Within r²SCAN+rVV10, Ti12GeW2O32 (C2) is found to have a calculated density of 4.72 g/cm3, an energy relative to competing phases of 37 meV/atom and an E_coh of 6.71 eV atom⁻¹.
Cd3Zn7Al4Se15 (P1) was studied in r2SCAN, where its heat of formation equals -0.85 eV atom⁻¹.
CdMnTe2 (P-4m2) was studied in r²SCAN+rVV10, where its modulus of rigidity equals 13 GPa and its tensile modulus equals 35 GPa.
La6Bi8O21 (C2/m) was studied in r2SCAN, where its calculated density equals 7.37 g/cm3, its energy relative to competing phases equals 32 meV/atom and its E_coh equals 5.24 eV atom⁻¹.
IrSiTe3 (R-3) was studied in HSE06+D3, where its calculated lowest direct bandgap equals 1.25 eV, its calculated band-gap energy (incl. SOC) equals 0.38 eV, its calculated density equals 8.26 g/cm3 and its energy relative to competing phases equals 122 meV/atom.
La3AsSe3 (R3c) was studied in r2SCAN, where its net magnetization equals 0.00 Bohr magnetons per atom.
Co8(TeO4)(SO4)7 (Cmm2) was studied in HSE06, where its volume per atom equals 11.6 Å^3/atom.
Within r²SCAN+U+rVV10, a (11-2) slab of brannerite-type CuV2O6 (C2/m) is found to have a surface energy per unit area of 1.13 J/m².
Bi3AsO6 (P-1) was studied in r2SCAN, where its net magnetization equals 0.00 Bohr magnetons per atom.
Within r2SCAN, Y6Ge4SiTe (Pmmn) is found to have a heat of formation of -1.06 eV atom⁻¹.
Within r2SCAN, Ti4In2C3 (P-3m1) is found to have a calculated Eg of 0.00 eV.
Ba3(O2)4 (Pmmm) was studied in r2SCAN, where its calculated density equals 4.81 g/cm3, its energy relative to competing phases equals 42 meV/atom and its E_coh equals 4.29 eV atom⁻¹.
Li2HfO3 (C2/c) was studied in r2SCAN, where its calculated lowest direct bandgap equals 5.03 eV.
CaYO(BO3) (Pnma) was studied in HSE06, where its calculated lowest direct bandgap equals 6.06 eV.
Within r2SCAN, CdSb2O6 (P-31m) is found to have a net magnetization of 0.00 Bohr magnetons per atom.
Within r2SCAN, a H interstitial defect (H(i)) in kagome Fe3Sn2 (remark: in a cell of 10 atoms) is found to have a H binding energy (one added atom) of -0.08 eV and a change in cell volume induced by one extra hydrogen atom of 1.1 Å³.